{"formula": "AlAsO6Zn2", "sg": "R3, #146", "xc": "r2SCAN+rVV10", "volume [Å³ per atom]": 9.6}
{"formula": "HgTe(10-12) surface", "sg": "P-3m1, #164", "xc": "r2SCAN+rVV10", "surface energy [J/m²]": 0.13}
{"formula": "TiRuTeO7", "sg": "P21/c", "xc": "r2SCAN+rVV10", "net moment [μB per atom]": 0.00}
{"formula": "CCr2", "sg": "P-3m1, #164", "case": "no spin", "xc": "DFT-r2SCAN", "bulk modulus [GPa]": 270}
{"formula": "La6Ni23", "sg": "Fm-3m, #225", "case": "double counting: fixed, bands: r2scan, kelvin: 600", "xc": "r2SCAN+DMFT at 600 K with a fixed double counting, paramagnetic", "paramagnet's gap by DMFT [eV]": 0.0, "mass enhancement by DMFT": 1.50, "electronic heat capacity coefficient γ by DMFT, per formula unit [mJ/(mol K²)]": 166.1, "paramagnet's largest lasting local moment along one axis by DMFT [μB]": 0.25, "largest instantaneous local moment along one axis by DMFT [μB]": 1.02}
{"formula": "AlGdO2", "sg": "P21/c, #14", "xc": "DFT-r2SCAN", "remark": "the magnetic order is undecided", "largest atomic moment [μB]": 7.28, "magnetisation [T]": 0.00, "size of the spin polarisation at Fermi level [%]": 0.00, "lead of parallel spins over the best other order [meV per magnetic atom]": -15}
{"formula": "Al2O4Pd", "sg": "P2/m, #10", "xc": "r2SCAN+rVV10", "energy of formation [eV per atom]": -2.53}
{"formula": "Re4FeAlB2", "sg": "P-6m2", "xc": "DFT-r2SCAN", "net moment [μB per atom]": 0.00}
{"formula": "AlC28Li2S8V3", "sg": "R-3, #148", "xc": "DFT-r2SCAN", "density [g/cm³]": 2.56, "energy above competing phases [meV/atom]": 59, "cohesive energy [eV/atom]": 6.50, "states at Fermi level [per eV per atom]": 0.10}
{"formula": "Mg2PdPt", "sg": "P4/mmm", "xc": "DFT-r2SCAN", "energy of formation [eV per atom]": -0.82}
{"formula": "V5Mn2Zn3", "sg": "Pmmm", "xc": "DFT-r2SCAN", "volume [Å³ per atom]": 13.7}
{"formula": "CaO4Ru", "sg": "P-1, #2", "xc": "DFT-r2SCAN", "largest atomic moment [μB]": 0.80, "magnetisation [T]": 0.00, "lead of parallel spins over the best other order [meV per magnetic atom]": -17}
{"formula": "Cl3Ga", "sg": "R-3c, #167", "xc": "DFT-HSE06", "calculated least direct gap [eV]": 3.00, "calculated band gap with spin-orbit coupling [eV]": 2.99}
{"formula": "AuMgO3Y", "sg": "P3, #143", "xc": "DFT-r2SCAN", "energy of formation [eV per atom]": -2.54}
{"formula": "NNbO3Zr(100) surface", "sg": "P21, #4", "xc": "DFT-r2SCAN", "surface energy [J/m²]": 1.37}
{"formula": "Ba2O6OsSm", "sg": "Fm-3m, #225", "xc": "DFT-r2SCAN", "energy of formation [eV per atom]": -2.72}